SCAN predicts that a two-dimensional structure of MoTe<sub>2</sub> has an E<sub>vac</sub> − E<sub>CBM</sub> of 3.75 eV. HSEsol predicts that a two-dimensional structure of Hf<sub>4</sub>SnPtS<sub>12</sub> has an E<sub>vac</sub> − E<sub>CBM</sub> of 4.82 eV. HSEsol gives a sheet of WMoSe4 (+2.25% uniaxial strain in its plane, at right angles to a shortest lattice vector) an E<sub>vac</sub> − E<sub>CBM</sub> of 3.85 eV. HSEsol predicts that a two-dimensional structure of ordered MoS<sub>1.5</sub>Se<sub>0.5</sub> (remark: doubtful) has an E<sub>vac</sub> − E<sub>CBM</sub> of 3.76 eV. DFT-PBEsol predicts that a sheet of Hf2Se3Te (+2.4% biaxial strain in its plane) has an E<sub>vac</sub> − E<sub>CBM</sub> of 4.93 eV. HSE06@PBE predicts that a two-dimensional structure of In<sub>2</sub>GaSe<sub>3</sub> (-0.5% uniaxial strain along the shortest lattice vector) has an E<sub>vac</sub> − E<sub>CBM</sub> of 3.82 eV. HSE06@PBE gives a two-dimensional structure of NaBiCl<sub>4</sub> (biaxial strain ε<sub>∥</sub> = +2%) an E<sub>vac</sub> − E<sub>CBM</sub> of 4.46 eV. optB86b-vdW gives a sheet of Bi2Sb2SeTe5 (remark: doubtful) an E<sub>vac</sub> − E<sub>CBM</sub> of 4.41 eV. hybrid DFT (HSE06) gives a sheet of ScSbSe2Te (remark: doubtful) an E<sub>vac</sub> − E<sub>CBM</sub> of 3.78 eV. DFT (r2SCAN) predicts that a two-dimensional structure of CoCl<sub>2</sub> (biaxial strain ε<sub>∥</sub> = +2.4%) has an E<sub>vac</sub> − E<sub>CBM</sub> of 5.40 eV. DFT (LDA) predicts that a sheet of SnSe2 (on the lattice of SnS2) has an E<sub>vac</sub> − E<sub>CBM</sub> of 5.12 eV. DFT (r2SCAN) predicts that a two-dimensional structure of GeS has an E<sub>vac</sub> − E<sub>CBM</sub> of 3.30 eV.